1. InGaZnO4 (P2/m), Si on Ga's site next to Si on Ga's site, Ga and Zn ordered in rows, charge +2, Ci but nearly C2h symmetry, local vibrational mode: the 6th highest of 8: r2SCAN meta-GGA (remark: its lab check passed, but had no case like this) harmonic frequency 827 cm⁻¹, mode wavenumber in the harmonic approximation when both Si atoms in the defect are ³⁰Si rather than ²⁸Si 820 cm⁻¹